formula & symmetry & system & functional & remark & result \\
\hline
reaction Mo(N(CH3)2)4* + H* → Mo(N(CH3)2)3* + HN(CH3)2* on Si-terminated Mo5Si3(110) & - & - & r2SCAN+rVV10//rev-vdW-DF2 & the same calculation in rev-vdW-DF2 missed its lab check; a lower path, on which other bonds change too, may exist; a much lower path may exist & activation barrier from the separately adsorbed reactants 2.15 eV \\
gas-phase protolysis Sc(MeCp)3 + CH3OH → Sc(CH3O)(MeCp)2 + MeCpH & - & MeCpH: 1-methylcyclopentadiene & PW6B95-D3(BJ)//ωB97X-D3(BJ) & the same calculation in ωB97M-V missed its lab check on activation energies & activation enthalpy at 298 K (from separated reactants, singlet path) -19.5 kJ/mol \\
HF2⁻/NH4⁺ etching of the Si-H bond of the SiH2(GeH3)-H cluster (model for SiGe) in water & - & 3 further explicit waters, etchant at 1 mol/L, its parts already together, associative path & LC-ωPBE-D3(BJ)/SMD//B3LYP-D4 & this method missed its lab check; the change with temperature is unreliable & log10 of the Eyring rate per bond in s⁻¹ (80 °C, 1 mol/L of preassociated etchant) -0.2 \\
OH-terminated amorphous Ta2O5 (4.7 OH nm⁻²) & - & reaction O-H* + O-Hf(C5H5)(NMe2)2* → (O)2Hf(C5H5)(NMe2)* + HNMe2 (later ligand exchange; following O-H* + HfCp(NMe2)3 → O-Hf(C5H5)(NMe2)2* + HNMe2; the grafted Hf is bonded to one O of the surface), 1.27 nm² cell & r2SCAN+rVV10 & this method missed its lab check on barriers; a lower path may exist; one patch of a glass that a learned potential made; the starting surface has a lower form & activation barrier 0.08 eV; reverse barrier (from the adsorbed products) 0.85 eV; overall barrier (largest rise from any state to a later one, desorption included) 1.10 eV \\
amorphous indium-zinc oxide (1:2 In:Zn) & - & In atom (bonded to 5 O at 2.06 to 2.53 Å), defect-free, quenched sample 7 & HSE06 on r2SCAN geometries & such values missed their lab check, which had only other elements; a learned potential made the glass; the sign means little, as η is near 1 & quadrupole coupling C_Q of ¹¹⁵In -210 MHz \\
magnesium aluminium oxide spinel & Fd-3m & substitutional Gd on the Mg site & r2SCAN with HSE06 band edges & a further charge may be stable; this method missed its lab check & highest stable charge 1 e; lowest stable charge 0.00 e \\
PtF3/Pt(111) adsorption system & - & - & RPBE//rev-vdW-DF2 & the same calculation in rev-vdW-DF2 missed its lab check on binding energies & harmonic free energy of adsorption at 10 Pa (200 °C) -0.88 eV; harmonic free energy of adsorption at 10 Pa (300 °C) -0.60 eV; harmonic free energy of adsorption at 10 Pa (400 °C) -0.31 eV \\
orthorhombic (Pca2_1) Hf0.5Zr0.5O2(001) ferroelectric capacitor with W(110) electrodes at zero bias & - & 8 cation planes thick, ordered alloy, bcc W strained to fit the film, abrupt single-domain model, polarization counted from cubic fluorite, with Nb in place of all the outermost cations and 1/2 O added for each outermost cation at its top interface, at the top electrode & PBEsol on r2SCAN+rVV10 geometries & the same calculation in r2SCAN+rVV10 missed its lab check; includes any change in the interface's bonding & change in the electron barrier on polarization switching (pointing away from the electrode minus toward it) 0.07 eV \\
θ-aluminum(III) oxide & C2/m & pair made of substitutional Hf on the Al site and substitutional N on the O site, charge -1, spin 1/2, on the Al site with 6 O at a mean 1.93 Å and the O site with 4 Al at a mean 1.93 Å, about Cs symmetry, nucleus: Al with 6 O at 1.80 to 1.97 Å, 3.06 Å from the atom with the most spin, mean of 2 alike & r2SCAN on HSE06 geometries & the isotropic part lacks core polarization & isotropic ²⁷Al hyperfine coupling a 63.9 MHz; axial ²⁷Al hyperfine coupling b (A∥ = a + 2b) 1.75 MHz \\
Cu_Mo at the coincidence interface of tetragonal MoSi2(110) with elemental Ti(0001) & - & one solute atom per 0.71 nm², matched at 4:9 surface cells, rotated by 0.1°, Ti strained by 2.8% and 2.5% & RPBE & the same calculation in r2SCAN missed its lab check; an idealized interface, with no sites tried inside the Ti; the conductor would break within itself first & Rice-Wang change in the work of separation per solute atom (negative if embrittling) (solute on the Ti fracture surface) 0.76 eV \\
amorphous indium-gallium oxide (1:5 In:Ga) & - & O atom (bonded to 3 Ga; 2.76 Å from the defect) at an O vacancy holding one H (charge -1; as H on metal; the missing O was bonded to 3 Ga; nearest metals Ga at 1.8 Å, Ga at 1.8 Å, Ga at 2.6 Å, Ga at 3.4 Å and Ga at 3.5 Å) & DFT-r2SCAN & such values missed their lab check; a learned potential made the glass; metals trap two of the electrons, and in HSE06 such forms are almost never as stable as charge +1; includes a lasting rearrangement of the glass & quadrupole coupling C_Q of ¹⁷O 5.56 MHz; field-gradient asymmetry η 0.21 \\
stibnite diantimony trisulfide & Pnma & substitutional Ag on the Sb site, on the 4c site with 6 S neighbours at a mean 2.84 Å & r2SCAN+rVV10 & - & distance from the Ag atom to its nearest neighbour, S (charge -2) 2.55 Å; displacement of the Ag atom from the lattice site (charge -2) 0.64 Å; distance from the Ag atom to its nearest neighbour, S (charge -4) 2.44 Å; displacement of the Ag atom from the lattice site (charge -4) 1.30 Å \\